Simulation summary

Within LDA, a neutral Fe vacancy in BaFe2Al9 (space group P6/mmm) (24-atom cell, from the pure elements) (remark: doubtful: it includes the strain energy of another functional's geometry) is found to have an energy of formation of 1.82 eV.

Within r2SCAN+rVV10, YScAl2O6 (space group R3) is found to have a calculated energy gap of 5.07 eV.